Simulation summary

With B2GP-PLYP-D3(BJ)//ωB97X-D3(BJ), we obtain for the gas-phase dissociative electron attachment e⁻ + AlH2(NHtBu) → AlH2 + NHtBu⁻ (remark: not checked against measurements) a thermodynamic threshold energy at 0 K of 3.65 eV.
With r²SCAN+rVV10, we obtain for the reaction O-Zr(NMe2)3* → O-Zr(NMe2)(NMeCH2)* + HNMe2 (hydrogen transfer between ligands; following O-H* + Zr(NMe2)4 → O-Zr(NMe2)3* + HNMe2; the grafted Zr is bonded to one O and one OH of the surface) on low-cristobalite SiO2(101) with 4.9 single silanol groups per square nanometre (1.63 nm² cell) (remark: other bonds change too) a change in the reaction energy on including ZPE, with the products fully separated of 0.02 eV.
With harmonic transition-state theory on RPBE//rev-vdW-DF2, we obtain for CCHCCHC(a) → CCHC(a) + CHC(a) on oxygen-precovered ruthenium (0001) at 9.8 O nm⁻² (1.02 nm² cell) (remark: the layer rearranges into a higher form than its reference, and a lower one may exist; no saddle was found on the path) a log10 of the forward rate constant in s⁻¹ at 200 °C of -5.6, a log10 of the forward rate constant in s⁻¹ at 300 °C of -2.2, a log10 of the forward rate constant in s⁻¹ at 400 °C of 0.2 and a common logarithm of the rate constant of the back reaction in s⁻¹ per site, at 300 °C and unit coverages of 2.0.
With PBEsol, we obtain for O solute at the Cu(111)∥bcc-Ta(110) CSL interface (one solute atom per 0.78 nm², matched at 14:10 surface cells, rotated by 10.2°, Ta strained by 3.1% and -2.7%) (remark: the same calculation in r2SCAN missed its lab check; an idealized interface, with no sites tried inside the Ta; the conductor would break within itself first) a Rice-Wang ΔW_sep per solute, solute retained on the cleaved Ta surface (< 0 embrittling) of -0.87 eV.
With B2GP-PLYP-D3(BJ)//ωB97X-D3(BJ), we obtain for the SiO + I channel of gas-phase SiOI dissociation (remark: not checked against measurements) a bond cleavage energy at 0 K of 0.57 eV.
With r²SCAN on HSE06 geometries, we obtain for Mn on the Si site (MnSi) in β-silicon nitride (charge 0, spin 3/2, about Cs symmetry, nucleus: Si with 4 N at 1.72 to 1.73 Å, 3.03 Å from the atom with the most spin) (remark: the isotropic part lacks core polarization) a ²⁹Si a_iso of -4.12 MHz and an anisotropic ²⁹Si hyperfine constant b (A∥ = a + 2b) of -0.72 MHz.
Calculations on the reaction Ti(CH3CH(CH3)O)(NH2)* → Ti(CH3CH(CH3)O)(NH)* + H* on N/Ti-terminated TiN(100) with harmonic transition-state theory on optB88-vdW//rev-vdW-DF2 (remark: the same calculation in rev-vdW-DF2 missed its lab check on barriers; the barrier may be too low, as DFT didn't follow the whole path) yield a log10 of the forward rate constant in s⁻¹ at 200 °C of 5.1, a log10 of the forward rate constant in s⁻¹ at 300 °C of 6.5, a log10 of the forward rate constant in s⁻¹ at 400 °C of 7.4 and a common logarithm of the rate constant of the back reaction in s⁻¹ per site, at 300 °C and unit coverages of 10.5.
Calculations on an In atom (bonded to 5 O; 3.20 Å from the defect) at interstitial H (charge -1; as H on metal; nearest metals Zn at 1.7 Å, Zn at 1.7 Å, In at 2.7 Å, In at 3.2 Å and Zn at 3.4 Å) in a-InGaZnO (In:Ga:Zn = 2:1:2) with LAK on r²SCAN geometries (remark: such values missed their lab check, which had only other elements; a learned potential made the glass; usually not the lowest form at this charge) yield a ¹¹⁵In C_Q of -147 MHz.
Calculations on Al–vacancy pair on the V sublattice in vanadium trialuminide (space group I4/mmm) (D022 structure) with RPBE (remark: the same calculation in r2SCAN missed its lab check on diffusion in compounds; uses lower magnetic states in which it wasn't relaxed) yield an effective defect formation energy in the stoichiometric compound at 300 °C of 2.93 eV.
With LC-ωPBE-D3(BJ)/SMD//B3LYP-D4, we obtain for OH⁻-mediated Ge–Si bond scission in the SiGe model cluster Ge(SiH3)2(OH)-SiH3 in water (3 further explicit waters, etchant at 1 mol/L, direct path with no adduct) (remark: this method missed its lab check; the change with temperature is unreliable; ωB97M-V's barriers for Ge and SiGe are far above those from measured etch rates) a common logarithm of the transition-state theory (TST) rate per bond per second in 1 molar etchant at 80 °C of -4.3.
With B2GP-PLYP-D3(BJ)//ωB97X-D3(BJ), we obtain for dissociative electron ionisation of an isolated VO2 molecule giving neutral VO, O⁺ and 2 outgoing electrons (remark: not checked against measurements) a thermodynamic threshold energy at 0 K of 19.40 eV.
Calculations on [PdCl(OH)(H2O)2](aq) (square planar, singlet) with B3LYP-D4/C-PCM with no outer waters yield an internuclear distance between the most positively charged H and the O bonded to it of 0.973 angstrom, a vibrational zero-point energy of 168.7 kJ/mol and a coordination number of palladium of 4.
With r²SCAN+rVV10//rev-vdW-DF2, we obtain for the reaction Hf(N(CH3)2)2* + H* → Hf(N(CH3)2)* + HN(CH3)2* on Si-terminated HfSi(210) (axes b < c < a) (remark: the same calculation in rev-vdW-DF2 missed its lab check; a lower minimum lies just before the saddle; no saddle was found on the path) an E_max(proposed path) − ΣE(separately adsorbed reactants) of 1.34 eV.
With HSE06 on r²SCAN+rVV10 geometries, we obtain for a bilayer of MoSSe (S-Mo-Se from the bottom) in AbA BaB stacking (sites lettered from the bottom, anions in capitals) (remark: not checked against measurements) a calculated band-gap energy of 1.2 eV.
With r²SCAN on HSE06 geometries, we obtain for Mn on the Zn site (MnZn) in wurtzite zinc(II) oxide (space group P63mc) (charge +2, spin 3/2, about Cs symmetry, nucleus: Mn with 4 O at 1.77 to 1.82 Å, part of the defect and with the most spin) a spin density integrated over the atom's Voronoi cell of 2.755 electrons.
Calculations on the reaction PH3(g) → PH2* + H* (dissociative adsorption; PH2 goes to the Ga atom and H to the As atom) at two top atoms that surface each other across a trough (bare Ga and bare As) on clean GaAs(110) (1.35 nm² cell) with HSE06-D3(BJ)//r²SCAN+rVV10 (remark: not checked against measurements) yield an adsorption energy before reaction (negative if bound) of -0.96 eV and a reaction energy relative to the separated reactants of -0.42 eV.
With ωB97X-D3(BJ), we obtain for the transition state of the gas-phase oxygen transfer Ru(C2H5)Cp(CO) + N2O → RuO(C2H5)Cp(CO) + N2 (triplet path, step 1 of 2) a modulus of the imaginary frequency ω‡ of 921 cm-1, a net charge of the first reactant fragment from Hirshfeld population analysis of 0.13 e and a sum of atomic spin populations over the first reactant of 1.59.
With RPBE//rev-vdW-DF2, we obtain for HI* → H* + I* on Ni/Si-terminated NiSi(111) (remark: the saddle is mainly another motion than the bond's breaking) an intrinsic activation energy of the surface step, from the adsorbed reactant of 0.05 eV and an energy of the activated complex relative to the reactant in the gas phase of 0.10 eV.
Calculations on a C atom (in C2H6N; bonded to 3 H and N; one of 2 alike) of reacted Sn(NMe2)4 (split into C6H18N3Sn (on Ge) and C2H6N (on Si)) on dimerized (100) surface of Si0.5Ge0.5 with (2×1) periodicity and one hydrogen atom adsorbed on each dimer atom (coverage 0.82 per nm²) with r²SCAN on r²SCAN+rVV10 geometries (remark: one random arrangement of the alloy; other products may be lower) yield a ground-state partial charge on C from Bader analysis of 0.39 e, a net Bader charge of the core-ionized carbon atom, core-hole charge included of -0.75 e, a screening electrons gained by the adsorbate with the core hole (Bader count, which overstates charge transfer) of 0.17 and a peak-to-peak variation of the initial-state carbon 1s shift among like atoms of 0.08 eV.
Calculations on the reaction Si2H6(g) + Cl* → SiH3* + SiH3Cl(g) (exchange with a surface group; the two bonds swap partners) at a surface Si atom that is rebonded to a step on Cl-covered Si(001)-2×1 with rebonded SB steps (4.73 nm² cell) with r²SCAN+rVV10 (remark: not checked against measurements; other bonds change too; the product isn't quite the equation's) yield a reverse activation energy from the adsorbed products of 0.52 eV.
Calculations on the gas-phase ion-pair formation e⁻ + GaCl(OEt) → Ga(OEt)⁺ + Cl⁻ + e⁻ with CCSD(T)//ωB97X-D3(BJ) (remark: not checked against measurements) yield a thermodynamic threshold energy at 0 K of 7.60 eV.
Calculations on polar orthorhombic (Pca21) Hf0.5Zr0.5O2 with Se on 3.12% of the anion sites (stress-free, one quasi-random Hf16Zr16O62Se2 cell, single domain, axis 1 the long one and 3 along the polarization as counted from fluorite) with PBEsol (remark: not checked against measurements) yield a d33 piezoelectric coefficient of -3.4 pm/V, a d31 piezoelectric coefficient of 0.5 pm/V, a d32 piezoelectric coefficient of -5.7 pm/V, a d15 piezoelectric coefficient of -3.1 pm/V, a d24 piezoelectric coefficient of 11.4 pm/V and an effective piezoelectric coefficient d33,f of a clamped film along c of -5.30 pm/V.
Calculations on AlHF(a) → AlH(a) + F(a) on the W(110) facet with harmonic transition-state theory on rev-vdW-DF2 (remark: this method missed its lab check on barriers) yield a log10 of the forward rate constant in s⁻¹ at 200 °C of 0.0, a log10 of the forward rate constant in s⁻¹ at 300 °C of 2.2, a log10 of the forward rate constant in s⁻¹ at 400 °C of 3.6 and a common logarithm of the rate constant of the back reaction in s⁻¹ per site, at 300 °C and unit coverages of 10.6.
With r²SCAN with semicore states, we obtain for a Zn atom (bonded to 5 O at 1.96 to 2.19 Å) in a-InGaZnO (In:Ga:Zn = 1:2:1) (defect-free, quenched sample 2) (remark: such values missed their lab check; a learned potential made the glass) a zinc-67 quadrupolar coupling C_Q of -23.7 MHz.
Calculations on interstitial H in amorphous In-Ga-Zn oxide (In:Ga:Zn = 2:1:3) with DD-PBE0 (remark: a learned potential made the glass; not checked against measurements) yield a standard deviation across samples of the (+1/-1) charge transition level, using the most stable site for each charge state (hydride only for charge -1) of 0.11 eV.
With r²SCAN+rVV10, we obtain for an unsupported 4-cation-layer Hf0.5Zr0.5O2 (010) slab cleaved from the monoclinic P21/c phase (Hf and Zr in alternate planes, bare) (remark: not checked against measurements; the film left that phase as it relaxed, and what it became depends on the search) a surface excess stress per side of the slab, parallel to the 5.11 Å cell axis (negative if compressive) of 2.05 N/m, a half the slab's total excess 2D stress perpendicular to the 5.11 Å lattice vector (tensile positive) of 5.93 N/m and a magnitude of the excess shear stress per face along the 5.11 Å cell edge of 0.59 N/m.
With r²SCAN molecular dynamics, we obtain for the recoil ejection of Ge(SH) from the surface of Ge(100)-(2×1), with one SH and one H on each dimer, and every SH on the same side of the row (kick along the outward normal to the group Ge(SH) as a whole, which has 3 Ge-Ge bonds to the surface and whose Ge lies 2.38 Å below the highest atom, 1.28 nm² cell at 0 K, one trajectory after a recoil of 6.926 eV) a largest substrate-atom displacement u_max at the instant the emitted Ge(SH) gets clear of 1.56 angstrom.
With RPBE//rev-vdW-DF2, we obtain for TiBr4* + AlI3* -> AlBrI3* + TiBr3* on Al-terminated Al3Ti (110) (remark: this method puts whole depositions too far uphill; the program warned about an electronic state) a ΔrE for separately adsorbed species of 0.75 eV.
With r2SCAN, we obtain for an O atom (bonded to 2 In and 1 Ga; to 2 In, 1 Ga and 1 Zn without the defect; 3.25 Å from the defect) at interstitial H (charge -1; as a hydroxyl; nearest metals Ga at 2.4 Å, In at 2.7 Å, Ga at 2.7 Å, In at 2.9 Å and Ga at 3.2 Å) in amorphous InGaZnO4 (cooled at 3 K/ps) (remark: not checked against measurements; a learned potential made the glass; it may ionize in a larger cell; metals trap two of the electrons, and in HSE06 such forms are almost never as stable as charge +1; without the cell's charged background, about 0.2 eV higher per unit of positive charge; with the core hole its sign may differ) an initial-state chemical shift of the O 1s binding energy from its mean in the defect-free film of -0.28 eV and an initial-state chemical shift of the O 1s XPS binding energy from the same atom's defect-free value of -0.51 eV.
Calculations on the reaction CH2C* → CHC* + H* on Si-terminated tetragonal MoSi2(112) with harmonic transition-state theory on RPBE//rev-vdW-DF2 yield a common logarithm of the rate constant of the back reaction in s⁻¹ per site, at 300 °C and unit coverages of -0.5.
Calculations on AlF2* → AlF* + F* on Al/Ni-terminated NiAl(110) with rev-vdW-DF2 yield an aluminum-fluorine distance in the activated complex (bond being broken) of 2.85 angstrom, a ν‡ (magnitude of the imaginary frequency, fixed slab) of 40 cm-1, a transition-state net Bader charge of the adsorbate of -0.14 e and a change in forward activation energy on including zero-point energy of -0.02 eV.
Calculations on polar orthorhombic HfO2 (space group Pca2₁) ((011) film at -2% biaxial strain, uniform polarization reversal with oxygen crossing the cation planes, through Pbcm) with r²SCAN+rVV10 (remark: this method missed its lab check; real films switch at far lower fields) yield a forward-switching intrinsic Ec, from the steepest gradient of the energy–polarization path of 17.6 MV/cm and an intrinsic switching field from the maximum slope of the energy path, backward of 17.6 MV/cm.